CaFe<sub>2</sub>P<sub>2</sub> (101) surface in I4/mmm, 3.6-Å-thick slab
functional: vdW-DF
remark: doubtful
density of states within about 0.2 eV of the Fermi level: 1.079 states/eV per atom

hcp La in P63/mmc, (10-10) surface, 6.3 Å film
functional: PBE
density of states within about 0.2 eV of the Fermi level: 2.071 states/eV per atom

aluminum (Al) in Fm-3m, (311)-oriented surface, 10.9-Å-thick slab
functional: WC
density of states within about 0.2 eV of the Fermi level: 0.440 states/eV per atom

Zr<sub>2</sub>CN (10-10) surface in R-3m, 5.7-Å-thick slab
functional: PBE
density of states within about 0.2 eV of the Fermi level: 0.618 states/eV per atom

LaMnAs in P4/nmm
functional: LDA
density of states within about 0.2 eV of the Fermi level: 0.831 states/eV per atom
spin polarisation near the Fermi level: -68.74 %
largest spin moment on one atom: 1.131 μB

Li<sub>3</sub>Ga<sub>2</sub> (0001) surface in R-3m, 13.8-Å-thick slab
functional: r²SCAN
density of states within about 0.2 eV of the Fermi level: 0.385 states/eV per atom

ruthenium (Ru), (0001)-oriented slab, thickness: approx. 11 Å
functional: optB88-vdW
density of states within about 0.2 eV of the Fermi level: 1.173 states/eV per atom

TaNbC (11-20) surface in P3m1, 4.7-Å-thick slab
functional: optB88-vdW
density of states within about 0.2 eV of the Fermi level: 0.871 states/eV per atom

Nb<sub>2</sub>TaCN<sub>2</sub> in I4mm
functional: PBEsol
density of states within about 0.2 eV of the Fermi level: 0.450 states/eV per atom

KTiSe2 in R3m, (11-20) surface, 5.6 Å film
functional: LDA
density of states within about 0.2 eV of the Fermi level: 0.507 states/eV per atom
largest spin moment on one atom: 0.000 μB

ordered W<sub>0.5</sub>Mo<sub>0.5</sub>Si<sub>2</sub> (100) surface in C2/m, 7.8-Å-thick slab
functional: PBEsol
density of states within about 0.2 eV of the Fermi level: 0.561 states/eV per atom

Rh<sub>3</sub>Ni<sub>2</sub> (100) surface in C2/m, 7.5-Å-thick slab
functional: PBE
density of states within about 0.2 eV of the Fermi level: 1.829 states/eV per atom
spin polarisation near the Fermi level: -13.95 %
largest spin moment on one atom: 0.765 μB

niobium digermanide (NbGe<sub>2</sub>) in I4/mmm, (001)-oriented surface, 4.2-Å-thick slab
functional: PBE
density of states within about 0.2 eV of the Fermi level: 0.688 states/eV per atom

MnCoPdNi (110) surface in Pmm2, 4.3-Å-thick slab
functional: AM05
density of states within about 0.2 eV of the Fermi level: 1.126 states/eV per atom
spin polarisation near the Fermi level: -62.24 %
largest spin moment on one atom: 3.696 μB

rock-salt ScS in Fm-3m
functional: r²SCAN
density of states within about 0.2 eV of the Fermi level: 0.519 states/eV per atom
mean Fermi velocity: 7.454 10⁵ m/s

TiSnSe<sub>4</sub> in P2/m, freestanding sheet, 1 layer thick
functional: LDA
density of states within about 0.2 eV of the Fermi level: 0.208 states/eV per atom

CuZnSn (110) surface in Fmmm, 9.1-Å-thick slab
functional: PBE
density of states within about 0.2 eV of the Fermi level: 0.382 states/eV per atom

CoAl<sub>7</sub> (110) surface in P2/m, 9.6-Å-thick slab
functional: LDA
remark: doubtful
density of states within about 0.2 eV of the Fermi level: 0.447 states/eV per atom

germanium (Ge) in P6<sub>3</sub>/mmc, (0001)-oriented surface, 5.0-Å-thick slab
functional: PBEsol
density of states within about 0.2 eV of the Fermi level: 0.318 states/eV per atom

Ta<sub>2</sub>NbC<sub>3</sub> (010) surface in Immm, 4.5-Å-thick slab
functional: LDA
density of states within about 0.2 eV of the Fermi level: 0.379 states/eV per atom

InBi, (100) film, about 12 Å thick, with As for the outermost Bi
functional: PBEsol
remark: doubtful
density of states within about 0.2 eV of the Fermi level: 0.286 states/eV per atom

NbMoN<sub>2</sub> (11-20) surface in P-6m2, 7.3-Å-thick slab
functional: PBEsol
density of states within about 0.2 eV of the Fermi level: 0.416 states/eV per atom

CsCl-type AlPd
functional: PW91
density of states within about 0.2 eV of the Fermi level: 0.313 states/eV per atom

Nb2WMo2 in R-3m, (0001) surface, 13.8 Å film
functional: PBEsol
density of states within about 0.2 eV of the Fermi level: 0.780 states/eV per atom

manganese sulfide (MnS) in Fm-3m, (001)-oriented surface, 12.4-Å-thick slab
functional: LDA
remark: not the ground state
density of states within about 0.2 eV of the Fermi level: 0.683 states/eV per atom
spin polarisation near the Fermi level: -34.23 %
largest spin moment on one atom: 3.747 μB

L10 MnGa
functional: PBEsol
density of states within about 0.2 eV of the Fermi level: 0.491 states/eV per atom
mean Fermi velocity: 5.029 10⁵ m/s
spin polarisation near the Fermi level: -30.15 %
largest spin moment on one atom: 2.542 μB

Si2CGe in R3m, (11-20) surface, 5.3 Å film
functional: PBE
density of states within about 0.2 eV of the Fermi level: 0.481 states/eV per atom

NbMo (010) surface in Cmmm, 6.9-Å-thick slab
functional: AM05
density of states within about 0.2 eV of the Fermi level: 1.130 states/eV per atom

orthorhombic TiNiSi (100) surface in Pnma, 9.2-Å-thick slab
functional: PBE
density of states within about 0.2 eV of the Fermi level: 0.689 states/eV per atom

body-centered cubic gold (110) surface, 6.9-Å-thick slab
functional: PBEsol
density of states within about 0.2 eV of the Fermi level: 0.300 states/eV per atom

CrAu<sub>4</sub> (110) surface in I4/m, 13.8-Å-thick slab
functional: PBE
density of states within about 0.2 eV of the Fermi level: 0.465 states/eV per atom
spin polarisation near the Fermi level: 32.26 %

α-ZrSi in Pnma
functional: PBE
density of states within about 0.2 eV of the Fermi level: 0.267 states/eV per atom